At the DFT-PBE level, Li2TiMoO6 (R3) shows a static dielectric constant ε0 of 33.0.
According to DFT-HSE06, a sheet of SnS2 has a VBM depth below vacuum of 7.34 eV.
At the DFT-PBEsol level, Sn3Si5 (P3m1) (on the lattice of Ge3Si5) shows a mean nearest-neighbour distance of 2.333 Å and an average of the 4 shortest interatomic distances from the Sn site of 2.530 Å.
According to CHGNet 0.3.0 (machine-learned potential), delta′-LiAl3 has a mean atomic volume of 16.3 Å³/atom.
At the rev-vdW-DF2 level, WTeO6 (Pmmn) shows a mean atomic volume of 12.2 Å³/atom.
According to MACE-MPA-0+D3(BJ) (machine-learned potential), ordered BaSe0.5S0.5 (P4/mmm) (+2.4% biaxial strain in the (001) plane) has a mean atomic volume of 35.8 Å³/atom.
According to DFT-PBEsol, ordered Au3Sn0.5Ge0.5 (Pmm2) (-2.4% biaxial strain in the (001) plane) has a mean density of states in a window of roughly ±0.2 eV centred on EF of 0.301 states/eV per atom and a mean in-plane stress (negative in compression) of -2.434 GPa.
At the DFT-HSE06 level, VWO5 (Pmn21) shows a largest local magnetic moment (spin contribution) of 1.010 μ_B.
At the GFN1-xTB (tight binding) level, 2H graphite (carbon) (+2.25% shear strain between [1-100] and [11-20]) shows an E_strained − E_unstrained of 5.615 meV/atom and a τ_shear of 9.349 GPa.
At the DFT-PBE level, V4ZrN5 (R-3m) shows a mean density of states in a window of roughly ±0.2 eV centred on EF of 0.703 states/eV per atom.
At the PET-OMat-S (machine-learned potential) level, Nb3Ru2Al3 (Pmm2) shows a VRH shear modulus G of 63.93 GPa, an E_Hill of 170.6 GPa, an isotropic Poisson ratio (VRH) of 0.334, a vL (polycrystal) of 5.916 km s⁻¹, a shear sound speed (polycrystalline) of 2.951 km s⁻¹ and a Debye temperature from elastic wave velocities of 392.1 K.
According to DFT-PBEsol, ordered Ca3P0.5As1.5 (R-3m) has a calculated density of 2.663 g/cm^3, a mean nearest-neighbour distance of 2.888 Å, a unit-cell edge length a of 9.462 Å, a c-axis lattice parameter of 11.97 Å and an average of the 4 shortest interatomic distances from the Ca site of 2.931 Å.